Calculated properties

[r2SCAN+SOC] YScPt2 [Fm-3m], (110) surface, 7.1 Å film: work function Φ = 3.52 eV
[PET-OMat-S (machine-learned potential)] Al3NbNi2 [P4/mmm, tetragonal]: elastic stiffness coefficient c44 = 114.4 GPa, Hill-averaged Poisson ratio = 0.276, polycrystalline longitudinal elastic wave velocity v_l = 6.675 km s⁻¹, polycrystalline transverse sound velocity = 3.711 km s⁻¹, Debye temperature from elastic constants = 515.5 K
[r2SCAN] C2NbTaTi2 [P3m1, trigonal]: electronic DOS in a window of about ±0.4 eV centered on the Fermi energy = 0.665 states/eV per atom
[r2SCAN+D3(BJ)] ScBr3 [R-3], sheet, 2 layers: cleavage energy = 0.20 J/m²
[PBEsol] Fr2Ni3Te4 [Fmmm, orthorhombic], (110) slab, 11.4 Å thick: calculated VBM–CBM gap = 0.00 eV
[r2SCAN-L] Ga6HfPt [R-3m, rhombohedral], neutral Hf_i defect, 32 atoms per supercell, pure elements as reference (remark: doubtful: it includes the strain energy of another functional's geometry): ΔE_f = -0.08 eV
[PBEsol] Ca4Mg4SiGe3 [I4mm]: CaMgGe–CaMgSi mixing energy (P4/nmm endmembers as reference) = 0.027 meV atom⁻¹
[rev-vdW-DF2] Al3AuCa3Ge2 [P31m, trigonal], neutral B_i defect, 27-atom host supercell: electronic DOS in a window of about ±0.4 eV centered on the Fermi energy = 0.270 states/eV per atom
[PBEsol] Cl6Cs2MnTl, (110) slab, thickness ≈ 8 Å, indices referred to the ordered cell, F substituted for the outermost Cl: E_vac − E_VBM = 5.65 eV
[HISS] C4NbSi2W [P3m1, trigonal], (11-20) slab, 6.3 Å thick: calculated VBM–CBM gap = 0.00 eV
[PET-OMat-S (machine-learned potential)] La2NaS4Tl [P2/m, monoclinic]: bulk modulus = 39 GPa
[LDA] AgSn [I4/m], (100) surface, 10.6 Å film (remark: doubtful: it includes the strain energy of another functional's geometry): E_surf = 0.85 J/m²